Task: estimate the r2SCAN meta-GGA result for ZrCu4Si2 in P42/mnm.
Answer: mean E_vac for a set of vacancies 1.41 eV

Task: estimate the r2SCAN meta-GGA result for the Ag2SiP2 (101) surface in I-42d.
Answer: surface energy σ 0.7 J m⁻²